At the r2SCAN with a full core hole level, an O atom (of a hydroxyl; neighbours Ga at 2.12 Å (which has 5 O), In at 2.23 Å (6 O), In at 2.27 Å (5 O); H at 0.964 Å; 0.96 Å from the defect) at interstitial H (charge +1; as a hydroxyl; nearest metals In at 2.6 Å, Ga at 2.6 Å, In at 3.0 Å, Ga at 3.0 Å and Zn at 3.5 Å) in low-density a-InGaZnO4 (ρ = 5.53 g/cm³) (1 eV broadening, energy scale calibrated to ZnO's measured peak) (remark: not checked against measurements; a learned potential made the glass; includes a lasting rearrangement of the glass) shows an oxygen K-edge photoabsorption cross section at peak 1 of 2 of 1.57 Mb and an O K-edge XANES peak height (absolute cross section, 2nd of 2 peaks) of 0.68 Mb.